| formula | system | functional | remark | result |
|---|---|---|---|---|
| N diffusion along the coincidence interface of Ru(0001) with N-terminated TiN(111) | near-coincidence 16:13 cell, rotated through 13.9°, TiN layer under 0.3% and 0.3% in-plane strain | GGA-PBEsol | the same calculation in r2SCAN missed its lab check; an idealized interface; some host atoms leave their sites in the lowest form | E_segr vs the solute in its ground-state site in bulk Ru (<0 = bound) -0.95 eV |
| F solute at the (10-13)[1-210] STGB in hcp Ru | with 1.5 solute atoms per square nanometre | GGA-PBEsol | the same calculation in r2SCAN missed its lab check | minimum segregation energy over all sites, relative to the most stable bulk Ru site (negative if bound) -1.54 eV |